Simulation summary

[HSE06] (110) tetragonal Ti-Ta-Fe compound Ti2TaFe surface (P4/mmm, tetragonal), 10.5 Å thick film: calculated band gap = 0.00 eV
[HSE06] (110) tetragonal La-Zn-Al compound La3Zn2Al surface (P4/mmm, tetragonal), 10.4 Å thick film: calculated band gap = 0.00 eV
[HSE06] (110) monoclinic Co-Pt-Ni compound CoPt2Ni4 surface (C2/m, monoclinic), 10.0 Å thick film: calculated band gap = 0.00 eV
[PBE0] Sc3Ag3TeSe5 (P31m): calculated band gap = 2.05 eV
[PBEsol+DMFT] orthorhombic ScInMnSe3 (scandium indium manganese selenide) (Cmcm, orthorhombic), (110) slab, 11.1 Å thick film (remark: not the ground state): calculated band gap = 0.28 eV
[PBEsol] BaCaS2 (P63/mmc), (11-20) surface, 6.2 Å film: calculated band gap = 1.88 eV
[r2SCAN] W-Co-Ni compound WCo2Ni, thin (100)-oriented layer, film thickness ca. 9 Å, Miller indices {110} referred to the underlying tetragonal lattice: calculated band gap = 0.00 eV
[HSE06] ScRhSi3 (Cmmm), (100) surface, 5.9 Å film: calculated band gap = 0.00 eV
[HSE06] Ca2Pd3 (Cmce), (110) surface, 7.0 Å film: calculated band gap = 0.00 eV
[PBEsol] (001) orthorhombic CsMnO4 surface (Pnma, orthorhombic), 11.9 Å thick film: calculated band gap = 2.16 eV
[PBEsol+DMFT] Pb2RuBiO6 (lead ruthenium bismuth oxide), thin (001)-oriented layer, ≈8-Å-thick layer with the outermost Pb substituted by Sr, indices in the ordered crystal's lattice basis: calculated band gap = 1.01 eV
[r2SCAN] monoclinic Ba2SrIn2AsP3 (Cm, monoclinic): calculated band gap = 0.57 eV